Calculated properties

BiCa₂BaNa₃Sb₂ [Amm2] / r2SCAN + spin-orbit coupling / hole-band spin splitting: 0.00 meV / valence-band spin-splitting coefficient α: 0.11 eV Å / conduction band spin-splitting energy: 0.00 meV / spin-splitting strength α in the conduction band: 0.13 eV Å
Zn₂AuMn [Fm3̄m] / r2SCAN / intraband plasma frequency: 7.21 eV / rms Fermi velocity ⟨v_F²⟩^(1/2): 10.3 ×10⁵ m/s / resistivity–mean free path product (ρλ): 10.8 ×10⁻¹⁶ Ω m² / current spin polarisation P: 62 %
Rb3Sc2PuS6 [C2/m] / r2SCAN+rVV10 / principal EFG component V_zz at the Sc site: 0.59 ×10²¹ V/m² / asymmetry parameter of the electric field gradient at Sc: 0.22 / Sc NQCC (absolute value): 3.17 MHz / highest Sc NQR frequency: 0.675 MHz
SrRhZnSn2 [P4/nmm] / r2SCAN / C_abs/V of a small sphere in water (400–700 nm): 22 μm²/μm³ / C_abs/V of a small sphere in water (700–1350 nm): 6.9 μm²/μm³